Simulation summary

aqueous reaction Si(NH2)3-NHSi(OH)3 + F⁻ (Si–N cleavage, SiN_x cluster model), with 3 extra explicit water molecules and 1 M etchant, via an associative route by ωB97M-V/SMD//B3LYP-D4 (remark: this method missed its lab check; ωB97M-V's Si-N barriers are far below those from measured etch rates) => Gibbs energy barrier at 25 °C (largest rise from the reactants or any minimum reached first) 50.0 kJ/mol, log10 of the Eyring rate per bond in s⁻¹ (25 °C, 1 mol/L of etchant) 4.0, log10 of the second-order Eyring rate constant per bond in L mol⁻¹ s⁻¹ (25 °C, dilute limit) 4.0
LuPdIn (P-62m, hexagonal), Fuchs–Sondheimer p = 0, no grain-boundary scattering, averaged over orientations by r2SCAN + SOC + a Boltzmann size-effect model (remark: not checked against measurements; its bulk resistivity comes from a calculation that missed its lab check) => square-wire resistivity at 295 K (5 nm wide) 90.4 μΩ cm, square-wire resistivity at 295 K (10 nm wide) 68.4 μΩ cm, square-wire resistivity at 295 K (20 nm wide) 57.3 μΩ cm, square-wire resistivity at 295 K (50 nm wide) 51.0 μΩ cm
Al-terminated D022 Al3V(001) with a flat, clean surface, single primitive cell in the surface plane, no lateral supercell by PBEsol + Boltzmann transport (remark: the same calculation in r2SCAN missed its lab check on pure metals) => diffuseness 1 - p of electron scattering (share of drift momentum lost, 0 if specular) 0.022, added resistivity times thickness per surface of a thick film 2.98 μΩ cm nm, diffuseness 1 - p of electron scattering (share of drift momentum lost, 0 if specular) (before relaxation) 0.026, added resistivity times thickness per surface of a thick film (if it were fully diffuse) 137.67 μΩ cm nm
aqueous cleavage of the Si-F bond of Si(OSiH3)3-F (a cluster model of fluorinated SiO2) by NH3, with 3 extra explicit water molecules and 1 M etchant, via an associative route by ωB97M-V/C-PCM//B3LYP-D4 (remark: this method missed its lab check) => Gibbs energy barrier at 25 °C (largest rise from the reactants or any minimum reached first) 99.5 kJ/mol, log10 of the Eyring rate per bond in s⁻¹ (25 °C, 1 mol/L of etchant) -4.6
Al$_3$Sc (Pm-3m, cubic), site-exchange disorder, long-range order parameter S = 0.74, with 1 fully ordered and 0 fully disordered by LDA on PBEsol geometries => density of states at the Fermi level 0.48 states/(eV atom), energy above the perfect crystal 0.140 eV/atom
gas-phase reaction Sn(OEt)4 → SnH(OEt)3 + MeCHO by PBE0-D3(BJ) (remark: not checked against measurements) => reaction enthalpy at 298 K 90.8 kJ/mol, reaction entropy at 298 K and 1 bar 183 J/(mol K)
antipolar Pbca ZrO$_2$ (010) slab in vacuum (6 cation layers), ε$_∥$ = +1.5% (biaxial), both faces clean, (hkl) in the 10.1 × 5.3 × 5.1 Å setting by r2SCAN on r2SCAN+rVV10 geometries (remark: not checked against measurements) => surface energy (mean of both faces, relative to the equally strained crystal) 1.58 J/m2, energy relative to the bulk monoclinic (P21/c) phase without strain 485.3 meV per cation, energy of the equally strained crystal that it was cut from relative to the bulk monoclinic (P21/c) phase without strain 52.3 meV per cation, magnitude of the difference between its faces' vacuum levels 0.00 eV
methylated a-SiO$_2$ (SiOCH model) with 2.8 Si-CH$_3$ and 1.4 OH per nm², reaction O-H* + Ru(tmm)(CO)3 → O-Ru(CO)3(tmm·H)* (Ru(tmm)(CO)3 = tricarbonyl(trimethylenemethane)ruthenium) at a full inhibitor layer of (dimethylamino)dimethyl(octyl)silane (bound by SiMe2(nOct)(NMe2) + H* → SiC10H23* + C2H7N; 0.7 per nm²), slab cell with a surface area of 1.45 nm² by r2SCAN+rVV10 (remark: one patch of a glass that a learned potential made; the slab may have a lower form) => Bader charge of the reacting O atom at the transition state -1.45 e, Bader charge of the reacting H atom at the transition state 0.51 e, Bader charge of the reacting Ru atom at the transition state 0.99 e, Bader charge of the reacting C atom at the transition state -0.18 e